DFT results

formula  symmetry  system  theory  remark  result  experiment
K$_{2}$CsCl$_{3}$  Immm  (010) slab, 9.8 Å slab  HSE06  -  EA 0.9 eV  -
VPd2Zn  P4/mmm  -  PBEsol  -  elastic-constant Debye temperature T$_{D}$ 409.9 K  -
Sr2In3  Fdd2  -  TM  -  near-Fermi-level density of states (DOS, window half-width ≈ 0.4 eV) 0.562 states/eV per atom  -
NiCu$_{2}$O$_{3}$  Pmmn  (100) slab, 3.9 Å slab  PBEsol+DMFT  not the ground state  maximum long-time d-shell magnetic moment in the paramagnetic phase 1.859 Bohr magnetons; largest instantaneous d-shell moment m$_{inst}$ 1.895 Bohr magnetons  -
Hg$_{5}$BeTe$_{6}$  Cm  (010) slab, 6.7 Å slab  PBEsol  -  valence band maximum below the vacuum level 5.0 eV  -
GaCo$_{2}$Sc$_{3}$  P4/mmm  -  PBEsol+SOC  -  near-Fermi-level density of states (DOS, window half-width ≈ 0.4 eV) 0.572 states/eV per atom; maximum local spin moment 0.499 Bohr magnetons; max. abs. orbital moment on a single atom 0.025 Bohr magnetons  -
Pb$_{3}$SeTe$_{2}$  Pmmn  (100) slab, 4.5 Å slab  LDA  -  valence band maximum below the vacuum level 4.7 eV  -
FeLiN  Pmn2$_{1}$  (100) slab, 5.7 Å slab  PBEsol  -  net magnetic moment μ 0.3 μB per atom  -
SnIn$_{2}$Pd$_{2}$RhY$_{3}$  Amm2  (010) slab, 6.6 Å slab  HSE12s  -  computed band gap 0.0 eV  -
GaIn$_{2}$Sb$_{3}$  P2$_{1}$  Cd-on-Ga substitution, 1/4 substitution  r²SCAN  -  computed HOMO-LUMO gap 0.000 eV  -
KTeOF$_{3}$  P2$_{1}$  In-on-Te substitution, 25% In substitution  HSE06  doubtful  computed largest E$_{g}$ near the Fermi energy 3.550 eV  -
Sr$_{3}$SiO  Pnma  -  PBEsol  -  E$_{f}$ -1.4 eV/atom  -
GaCuV$_{2}$  P2$_{1}$/m  (010) slab, 7.8 Å slab  HISS  doubtful: it includes the strain energy of another functional's geometry  surface energy 2.1 J m-2  -
Ca2LaBiO6  R-3  (11-20) surface, 6.0 Å film  r²SCAN+D3(BJ)-ATM  -  surface energy 1.1 J m-2  -
PuP (plutonium monophosphide)  Fm-3m  As-on-P substitution, 1/16 substitution  PET-OMat-S (machine-learned potential)  -  substitution energy E$_{sub}$ 0.4 eV  -
Pd$_{2}$B  Pnnm  -  r²SCAN+SOC  doubtful: it includes the strain energy of another functional's geometry  E$_{f}$ -0.3 eV/atom  -
Ca2CuO3  Immm  Li substituting for Cu, 1 in 5  r²SCAN+SOC  -  near-Fermi-level density of states (DOS, window half-width ≈ 0.4 eV) 0.115 states/eV per atom  -
β-SrHN  -  (010) slab, 5.8 Å slab  LDA  -  valence band maximum below the vacuum level 2.3 eV  -
RhIr$_{5}$Hf$_{6}$  P-1  neutral vacancy on the Ir sublattice (next to 8 Hf, 4 Ir and 2 Rh), supercell size: 24 atoms  rev-vdW-DF2  -  near-Fermi-level density of states (DOS, window half-width ≈ 0.4 eV) 0.532 states/eV per atom  -
In$_{3}$Pd$_{2}$PtY$_{3}$  P31m  neutral H interstitial, supercell size: 27 atoms  r²SCAN  -  near-Fermi-level density of states (DOS, window half-width ≈ 0.4 eV) 0.568 states/eV per atom  -
CuInTe$_{2}$ (copper indium telluride)  Pmn2$_{1}$  -  HSE06  doubtful: it includes the strain energy of another functional's geometry  E$_{f}$ -0.4 eV/atom  CuInTe2 (I-42d): formation enthalpy = -107.1 kJ/mol
BiSc$_{8}$SbTe$_{6}$  Immm  -  r²SCAN  -  atomic volume 26 A^3/atom  -
Cu$_{5}$Pd  Cmmm  (100) slab, 3.7 Å slab  r²SCAN  -  near-Fermi-level density of states (DOS, window half-width ≈ 0.2 eV) 0.304 states/eV per atom  -
RaZnPF  P4/nmm  (101) surface, 7.6 Å film  r²SCAN+D4  -  valence band maximum below the vacuum level 4.1 eV  -